DFT results

Compound; Space group; System; Theory; Result
AlTi3; I4/mmm; (100)-oriented surface, 5.9 Å slab; HSE06; electron work function 3.8 eV
PbZnPt3Sb; Amm2; -; SevenNet-l3i5 (machine-learned potential); V/N 21 A^3/atom
IrRh5Al6; C2/m; Ge substituting for Al (next to 2 Ir and 6 Rh), 1 in 18; HSE06; DOS within ~0.4 eV of E_F 0.271 states/eV per atom
Sn4Ga2Mn6Y; P6/mmm; lead-for-tin substitution (8-fold site), 1 of 12 replaced; PBEsol; ΔE_sub 0.9 eV
CdGeP2 chalcopyrite; -; vanadium-for-cadmium substitution, x_V = 25%; r²SCAN; "length of lattice vector a 5.738 Å; c 10.70 Å; average nearest-neighbor distance at the 4-coordinate dopant site 2.423 Å; relative change in volume per atom -1.970 %"
PbHf2C MAX phase; -; (11-20)-oriented surface, 8.3 Å slab; PBEsol; surface energy σ 2.1 J/m²
In4Ni2MgCa; Amm2; (010)-oriented surface, 6.3 Å slab; r²SCAN; electron work function 3.8 eV
Al2AgMn; P4/mmm; -; LDA; magnetic moment per atom 0.5 μ_B/atom
Pd2Cs4Te3Se; Pm; -; MACE-MPA-0 (machine-learned potential); bulk modulus B_0 19 GPa
Sr3SSe2; P-3m1; (11-20)-oriented surface, 8.7 Å slab; HISS; E_vac − E_CBM 1.8 eV
Hf2Se3; Cc; phosphorus-for-selenium substitution (site 3 of 6), 1 of 24 replaced; r²SCAN; ΔE_sub 0.3 eV
Zn5Mg3S3O2SeTe2; Pmm2; -; MACE-MPA-0 (machine-learned potential); formation energy per atom -1.0 eV atom⁻¹